First-principles data

compound, space group, case, functional, remark, result
Hf2N2ClBr, "R3m, rhombohedral", -, DFT-PBE, -, m_h* (harmonic average over directions) 1.125 mₑ
Sc3AlO6, R3, -, DFT-PBEsol, doubtful, m_h* (harmonic average over directions) 1.293 mₑ
Al4SbAs2P, "P-42m, tetragonal", -, DFT-PBE, -, m_h* (harmonic average over directions) 0.220 mₑ; VRH shear modulus G 37.85 GPa; Hill Young's modulus E_H 95.07 GPa; maximum phonon frequency at Γ (simulation cell) 383.1 cm⁻¹; energy relative to the composition-weighted average of Al4Sb3P and Al4As3P in their P-43m forms 22.10 meV per atom
PbGe2Si9C12, "P3m1, trigonal", -, PW91, -, m_h* (harmonic average over directions) 0.849 mₑ
TaNbAs2O10, P4mm, -, DFT (LDA), doubtful, m_h* (harmonic average over directions) 3.211 mₑ
WS2 (tungsten sulfide), "P6_3/mmc, hexagonal", "freestanding sheet, 2L", PBE+D3(BJ), -, m_h* (harmonic average over directions) 0.884 mₑ
MoW2S6 (molybdenum tungsten sulfide), "Cm, monoclinic", "freestanding sheet, 1L", DFT-PBE, -, m_h* (harmonic average over directions) 3.499 mₑ
BiSbTe3, P2/m, "sheet, 2 layers", PBEsol+D3(BJ), -, m_h* (harmonic average over directions) 0.190 mₑ
GaAlIn2S2Se2, "Pm, monoclinic", -, r²SCAN+D4, -, m_h* (harmonic average over directions) 0.363 mₑ
MgZn2O3 (magnesium zinc oxide), "Cmc2_1, orthorhombic", -, DFT-PBE, -, m_h* (harmonic average over directions) 0.772 mₑ
ordered Hf0.25Zr0.75O2, "P1, triclinic", -, DFT-PBEsol, -, m_h* (harmonic average over directions) 1.911 mₑ; VRH shear modulus G 106.5 GPa; Hill Young's modulus E_H 273.7 GPa; maximum phonon frequency at Γ (simulation cell) 715.2 cm⁻¹; energy relative to the composition-weighted average of ZrO2 and HfO2 in their Pca21 forms 0.170 meV per atom; ν_H 0.285
PbGeF4, "P2_1, monoclinic", -, rVV10, doubtful, m_h* (harmonic average over directions) 3.274 mₑ
Cd2Li4SiGeO8, "C2, monoclinic", -, DFT-PBE, doubtful, m_h* (harmonic average over directions) 2.945 mₑ
Y3LuO6 (yttrium lutetium oxide), "Cm, monoclinic", -, DFT-PBEsol, -, m_h* (harmonic average over directions) 0.868 mₑ; VRH shear modulus G 48.68 GPa; Hill Young's modulus E_H 132.1 GPa; maximum phonon frequency at Γ (simulation cell) 599.6 cm⁻¹; energy relative to the composition-weighted average of Y2O3 and Lu2O3 in their P-3m1 forms 1.298 meV per atom; ν_H 0.357
SnGeSi2O8, "Immm, orthorhombic", -, WC, -, m_h* (harmonic average over directions) 1.323 mₑ
beta-MgCl2, -, "freestanding sheet, 1L", DFT (LDA), -, m_h* (harmonic average over directions) 0.917 mₑ